gas-phase reaction SiBr3CH3 → SiBr2CH3 + Br by a collision-limit estimate on r2SCAN-D4//PBE0-D3(BJ) with Lindemann falloff (remark: not checked against measurements) → log10 of the upper-bound rate coefficient in s⁻¹ (300 °C, 100 Pa N₂ buffer gas) -16.4
gas-phase reaction Ta(N(CH3)2)5 → Ta(N(CH3)2)4 + N(CH3)2 by a collision-limit estimate on r2SCAN-D4//PBE0-D3(BJ) with Lindemann falloff (remark: not checked against measurements) → log10 of the upper-bound rate coefficient in s⁻¹ (300 °C, 100 Pa N₂ buffer gas) -3.6